According to DFT-r2SCAN, ZrTi3Ni12 (space group P4/mmm) has a ħω_p (intraband, unscreened) of 2.29 eV, a smallest principal Drude plasma energy ħω_p of 1.89 eV, a lowest plasmon frequency of 15.08 eV, a solar absorptance of an opaque sample of 37 %, a visible light transmittance of a 10 nm film of 9 % and a spectral width of the hyperbolic regime of 0.00 eV.
At the DFT-r2SCAN level, W2As3 (space group P21/m) shows a ħω_p (intraband, unscreened) of 2.33 eV, a smallest principal Drude plasma energy ħω_p of 1.66 eV, a lowest plasmon frequency of 21.67 eV, a solar absorptance of an opaque sample of 51 %, a visible light transmittance of a 10 nm film of 26 % and a spectral width of the hyperbolic regime of 0.00 eV.
At the DFT-r2SCAN level, Co₂WAl (space group P4/mmm, tetragonal) shows a ħω_p (intraband, unscreened) of 4.60 eV, a smallest principal Drude plasma energy ħω_p of 3.83 eV, a lowest plasmon frequency of 21.79 eV, a solar absorptance of an opaque sample of 44 %, a visible light transmittance of a 10 nm film of 22 % and a spectral width of the hyperbolic regime of 0.00 eV.
According to DFT-r2SCAN, ScHf₂Rh₃ (space group P4/mmm, tetragonal) has a ħω_p (intraband, unscreened) of 5.87 eV, a smallest principal Drude plasma energy ħω_p of 5.61 eV, a lowest plasmon frequency of 11.94 eV, a −ε′/ε″ (633 nm) of 0.34, a solar absorptance of an opaque sample of 42 % and a visible light transmittance of a 10 nm film of 47 %.
According to DFT-r2SCAN, Ca2Au3Al4Ge (space group P-4m2) has a ħω_p (intraband, unscreened) of 5.24 eV, a smallest principal Drude plasma energy ħω_p of 3.57 eV, a lowest plasmon frequency of 13.22 eV, a −ε′/ε″ (633 nm) of 0.60, a solar absorptance of an opaque sample of 33 % and a visible light transmittance of a 10 nm film of 32 %.
At the DFT-r2SCAN level, MoPd₄Pt (space group P2/m, monoclinic) shows a ħω_p (intraband, unscreened) of 5.22 eV, a smallest principal Drude plasma energy ħω_p of 3.25 eV, a −ε′/ε″ (633 nm) of 0.50, a solar absorptance of an opaque sample of 26 %, a visible light transmittance of a 10 nm film of 13 % and a spectral width of the hyperbolic regime of 0.00 eV.
According to DFT-r2SCAN, CaAu3Sb2 (space group Immm) has a ħω_p (intraband, unscreened) of 3.37 eV, a smallest principal Drude plasma energy ħω_p of 2.65 eV, a lowest plasmon frequency of 11.77 eV, a −ε′/ε″ (633 nm) of 0.26, a solar absorptance of an opaque sample of 39 % and a visible light transmittance of a 10 nm film of 20 %.
According to DFT-r2SCAN, HoPtSi (space group Pnma, orthorhombic) has a ħω_p (intraband, unscreened) of 4.21 eV, a smallest principal Drude plasma energy ħω_p of 3.49 eV, a lowest plasmon frequency of 16.86 eV, a solar absorptance of an opaque sample of 49 %, a visible light transmittance of a 10 nm film of 34 % and a spectral width of the hyperbolic regime of 0.00 eV.
According to DFT-r2SCAN, CaCu₂Zn (space group P6₃/mmc, hexagonal) has a ħω_p (intraband, unscreened) of 6.56 eV, a smallest principal Drude plasma energy ħω_p of 4.25 eV, a lowest plasmon frequency of 4.24 eV, a width Δ(ħω) of the transparency band above the plasmon of 0.00 eV, a −ε′/ε″ (633 nm) of 3.4 and a solar absorptance of an opaque sample of 23 %.
According to DFT-r2SCAN, RhIrO₄ (space group Cmmm, orthorhombic) has a ħω_p (intraband, unscreened) of 2.95 eV, a smallest principal Drude plasma energy ħω_p of 2.84 eV, a lowest plasmon frequency of 10.49 eV, a solar absorptance of an opaque sample of 64 %, a visible light transmittance of a 10 nm film of 65 % and a spectral width of the hyperbolic regime of 0.00 eV.
According to DFT-r2SCAN, Mg₂Zn₂In (space group Cmmm, orthorhombic) has a ħω_p (intraband, unscreened) of 8.67 eV, a smallest principal Drude plasma energy ħω_p of 8.13 eV, a lowest plasmon frequency of 11.72 eV, a −ε′/ε″ (633 nm) of 0.77, a solar absorptance of an opaque sample of 17 % and a visible light transmittance of a 10 nm film of 14 %.
According to DFT-r2SCAN, MnFe₄Ru (space group F-43m, cubic) has a ħω_p (intraband, unscreened) of 3.37 eV, a solar absorptance of an opaque sample of 37 %, a visible light transmittance of a 10 nm film of 16 % and a mean interband ε″ (800–2500 nm) of 59.
According to DFT-r2SCAN, CaRu2CP (space group Cmcm) has a ħω_p (intraband, unscreened) of 3.50 eV, a smallest principal Drude plasma energy ħω_p of 3.31 eV, a lowest plasmon frequency of 18.43 eV, a solar absorptance of an opaque sample of 50 %, a visible light transmittance of a 10 nm film of 29 % and a spectral width of the hyperbolic regime of 0.00 eV.
According to DFT-r2SCAN, Gd3CoNi (space group C2/m) has a ħω_p (intraband, unscreened) of 2.54 eV, a smallest principal Drude plasma energy ħω_p of 2.09 eV, a lowest plasmon frequency of 12.74 eV, a −ε′/ε″ (633 nm) of 0.06, a solar absorptance of an opaque sample of 44 % and a visible light transmittance of a 10 nm film of 26 %.
At the DFT-r2SCAN level, SrCaSi₂ (space group Amm2, orthorhombic) shows a ħω_p (intraband, unscreened) of 2.47 eV, a smallest principal Drude plasma energy ħω_p of 1.74 eV, a lowest plasmon frequency of 12.43 eV, a solar absorptance of an opaque sample of 63 %, a visible light transmittance of a 10 nm film of 34 % and a spectral width of the hyperbolic regime of 0.00 eV.
According to DFT-r2SCAN, Mg₂Rh₅InSi₂ (space group P4/mbm, tetragonal) has a ħω_p (intraband, unscreened) of 3.92 eV, a smallest principal Drude plasma energy ħω_p of 2.27 eV, a lowest plasmon frequency of 18.51 eV, a −ε′/ε″ (633 nm) of 0.22, a solar absorptance of an opaque sample of 42 % and a visible light transmittance of a 10 nm film of 31 %.
At the DFT-r2SCAN level, PdAg3 (space group I4/mmm) shows a ħω_p (intraband, unscreened) of 7.45 eV, a smallest principal Drude plasma energy ħω_p of 7.31 eV, a −ε′/ε″ (633 nm) of 0.75, a solar absorptance of an opaque sample of 29 %, a visible light transmittance of a 10 nm film of 39 % and a spectral width of the hyperbolic regime of 0.00 eV.
According to DFT-r2SCAN, Zr₆InGa (space group Pm-3, cubic) has a ħω_p (intraband, unscreened) of 3.58 eV, a lowest plasmon frequency of 15.82 eV, a −ε′/ε″ (633 nm) of 0.30, a solar absorptance of an opaque sample of 34 %, a visible light transmittance of a 10 nm film of 22 % and a mean interband ε″ (800–2500 nm) of 60.
At the r2SCAN+rVV10 level, MgSnSb (space group P21/m) shows a ħω_p (intraband, unscreened) of 4.93 eV, a smallest principal Drude plasma energy ħω_p of 1.98 eV, a lowest plasmon frequency of 13.97 eV, a solar absorptance of an opaque sample of 44 %, a visible light transmittance of a 10 nm film of 20 % and a spectral width of the hyperbolic regime of 0.67 eV.
At the DFT-r2SCAN level, LiCu₃MnSe₄ (space group P-43m, cubic) shows a ħω_p (intraband, unscreened) of 2.02 eV, a lowest plasmon frequency of 1.38 eV, a width Δ(ħω) of the transparency band above the plasmon of 0.15 eV, a solar absorptance of an opaque sample of 69 %, a visible light transmittance of a 10 nm film of 75 % and a mean interband ε″ (800–2500 nm) of 6.9.
At the DFT-r2SCAN level, ScPd₃Ga (space group Cmcm, orthorhombic) shows a ħω_p (intraband, unscreened) of 4.88 eV, a smallest principal Drude plasma energy ħω_p of 3.72 eV, a lowest plasmon frequency of 12.46 eV, a solar absorptance of an opaque sample of 41 %, a visible light transmittance of a 10 nm film of 32 % and a spectral width of the hyperbolic regime of 0.00 eV.
According to r2SCAN+rVV10, Ir4SnBi12 (space group Im-3) has a ħω_p (intraband, unscreened) of 3.07 eV, a lowest plasmon frequency of 14.38 eV, a solar absorptance of an opaque sample of 41 %, a visible light transmittance of a 10 nm film of 15 % and a mean interband ε″ (800–2500 nm) of 32.
According to DFT-r2SCAN, Zr₃Ga₇ (space group C2/m, monoclinic) has a ħω_p (intraband, unscreened) of 4.22 eV, a smallest principal Drude plasma energy ħω_p of 3.94 eV, a lowest plasmon frequency of 15.23 eV, a solar absorptance of an opaque sample of 41 %, a visible light transmittance of a 10 nm film of 17 % and a spectral width of the hyperbolic regime of 0.00 eV.
According to DFT-r2SCAN, Mg₆Pd₂Zn (space group P-3m1, trigonal) has a ħω_p (intraband, unscreened) of 6.38 eV, a smallest principal Drude plasma energy ħω_p of 5.33 eV, a lowest plasmon frequency of 12.18 eV, a −ε′/ε″ (633 nm) of 0.87, a solar absorptance of an opaque sample of 24 % and a visible light transmittance of a 10 nm film of 24 %.
According to DFT-r2SCAN, Zr₃Pd₃ZnIn₂ (space group Amm2, orthorhombic) has a ħω_p (intraband, unscreened) of 2.71 eV, a smallest principal Drude plasma energy ħω_p of 1.16 eV, a lowest plasmon frequency of 12.95 eV, a solar absorptance of an opaque sample of 44 %, a visible light transmittance of a 10 nm film of 19 % and a spectral width of the hyperbolic regime of 0.17 eV.
According to DFT-r2SCAN, RhPtZn₄Si₂ (space group P-6m2, hexagonal) has a ħω_p (intraband, unscreened) of 5.34 eV, a smallest principal Drude plasma energy ħω_p of 1.97 eV, a lowest plasmon frequency of 17.60 eV, a solar absorptance of an opaque sample of 48 %, a visible light transmittance of a 10 nm film of 28 % and a spectral width of the hyperbolic regime of 0.33 eV.
At the DFT-r2SCAN level, YCuSbO (space group P4/nmm, tetragonal) shows a ħω_p (intraband, unscreened) of 4.32 eV, a smallest principal Drude plasma energy ħω_p of 0.43 eV, a lowest plasmon frequency of 1.96 eV, a width Δ(ħω) of the transparency band above the plasmon of 0.00 eV, a solar absorptance of an opaque sample of 54 % and a visible light transmittance of a 10 nm film of 82 %.
According to r2SCAN+rVV10, Ag4AuTe5 (space group I4/m) has a ħω_p (intraband, unscreened) of 5.35 eV, a smallest principal Drude plasma energy ħω_p of 4.61 eV, a lowest plasmon frequency of 2.40 eV, a width Δ(ħω) of the transparency band above the plasmon of 0.00 eV, a −ε′/ε″ (633 nm) of 2.4 and a solar absorptance of an opaque sample of 29 %.
According to DFT-r2SCAN, Y₃Zn₂In₉ (space group Immm, orthorhombic) has a ħω_p (intraband, unscreened) of 3.71 eV, a smallest principal Drude plasma energy ħω_p of 3.33 eV, a lowest plasmon frequency of 12.06 eV, a −ε′/ε″ (633 nm) of 0.27, a solar absorptance of an opaque sample of 32 % and a visible light transmittance of a 10 nm film of 15 %.
At the DFT-r2SCAN level, Ag₃Sn (space group Pm-3m, cubic) shows a ħω_p (intraband, unscreened) of 8.09 eV, a −ε′/ε″ (633 nm) of 1.9, a solar absorptance of an opaque sample of 21 %, a visible light transmittance of a 10 nm film of 39 % and a mean interband ε″ (800–2500 nm) of 24.
At the DFT-r2SCAN level, Ca₃MgIn₁₂ (space group P4/mmm, tetragonal) shows a ħω_p (intraband, unscreened) of 6.52 eV, a smallest principal Drude plasma energy ħω_p of 5.46 eV, a lowest plasmon frequency of 11.47 eV, a −ε′/ε″ (633 nm) of 1.9, a solar absorptance of an opaque sample of 16 % and a visible light transmittance of a 10 nm film of 20 %.
At the DFT-r2SCAN level, La2Cu4AuSi3 (space group P-4m2) shows a ħω_p (intraband, unscreened) of 4.27 eV, a smallest principal Drude plasma energy ħω_p of 3.37 eV, a lowest plasmon frequency of 14.04 eV, a −ε′/ε″ (633 nm) of 0.14, a solar absorptance of an opaque sample of 42 % and a visible light transmittance of a 10 nm film of 30 %.